Computed values

Ga6N2As3Sb (Pmm2)
functional: AM05
calculated band-gap energy: 0.00 eV